NaAlS2 (R-3m)
functional: a learned potential, quasi-harmonic to first order, on a structure that the potential relaxed and DFT didn't
αL (directional avg., 300 K, ML potential): 15.0 ppm/°C
thermodynamic Grüneisen parameter at 300 K computed with a machine-learned interatomic potential: 1.43
αV KT (300 K, ML potential): 2.96 MPa/K
αa(300 K) from a machine-learned interatomic potential: 11.9 ppm/°C
b-axis CTE at 300 K (ML potential): 11.9 ppm/°C
αc (300 K, MLIP): 21.2 ppm/°C

Sc4Hf3Os5 (P4/mmm)
functional: a learned potential, quasi-harmonic to first order, on a structure that the potential relaxed and DFT didn't
αL (directional avg., 300 K, ML potential): 5.4 ppm/°C
MLIP-predicted mean CLTE, 300 K to 1000 K: 5.7 ppm/°C
thermodynamic Grüneisen parameter at 300 K computed with a machine-learned interatomic potential: 0.97
αV KT (300 K, ML potential): 2.06 MPa/K
αa(300 K) from a machine-learned interatomic potential: 4.9 ppm/°C
b-axis CTE at 300 K (ML potential): 4.9 ppm/°C

Rb2NaGdCl6 (P21/c)
functional: PET-OMat, quasi-harmonic to first order (on a structure that the potential relaxed and DFT didn't)
αL (directional avg., 300 K, ML potential): 39.7 ppm/°C
thermodynamic Grüneisen parameter at 300 K computed with a machine-learned interatomic potential: 1.60

tantalum orthoborate (TaBO4) (I41/amd)
functional: PET-OMAD, quasi-harmonic to first order (on a structure that the potential relaxed and DFT didn't)
αL (directional avg., 300 K, ML potential): 3.2 ppm/°C
MLIP-predicted mean CLTE, 300 K to 1000 K: 4.8 ppm/°C
thermodynamic Grüneisen parameter at 300 K computed with a machine-learned interatomic potential: 0.90
αa(300 K) from a machine-learned interatomic potential: 3.3 ppm/°C
b-axis CTE at 300 K (ML potential): 3.3 ppm/°C
αc (300 K, MLIP): 2.8 ppm/°C